Calculations on the recoil ejection of GeHSiF3 from the surface of HF-modified H:Si$_{0.5}$Ge$_{0.5}$(100)-(2×1) (3.3 added HF/nm², originally one H per dimer atom) (kick along the outward normal to the group GeHSiF3 as a whole, which has 2 Ge-Ge bonds to the surface and whose Ge lies 3.13 Å below the highest atom, 1.22 nm² cell at 0 K, one trajectory after a recoil of 6.279 eV) with r2SCAN molecular dynamics yield a force pulling the GeHSiF3 back (at 19.3 fs) of 2.54 eV/Å, a force pulling the GeHSiF3 back (at 40.3 fs) of 2.99 eV/Å, a force pulling the GeHSiF3 back (at 64.3 fs) of 2.84 eV/Å, a force pulling the GeHSiF3 back (at 95.8 fs) of 2.15 eV/Å, a force pulling the GeHSiF3 back (at 143.8 fs) of 1.41 eV/Å and a force pulling the GeHSiF3 back (at 224.8 fs) of 0.05 eV/Å.